Simulation summary

formula  case  theory  remark  log10 of the uptake rate on TiSi2(001) over that on SiO2 (150 °C)
clean C54 TiSi2(001) versus amorphous SiO2 with 4.1 OH groups per nm²  initial uptake of tricarbonyl(trimethylenemethane)ruthenium after the inhibitor pyridine (100 Pa; a layer with a one-molecule gap in each cell wherever it stays), 10 Pa precursor partial pressure  transition-state theory on optB88-vdW//r2SCAN+rVV10 (no better than guessing on published processes)  r2SCAN+rVV10 missed its lab check on sticking probabilities; first steps on ideal surfaces, not a film's selectivity; one patch of a glass that a learned potential made; the reference surface relaxed to a lower form; the slab has a lower form; this approach missed its lab check on selectivity; uptake on TiSi2(001) is rough  -14.8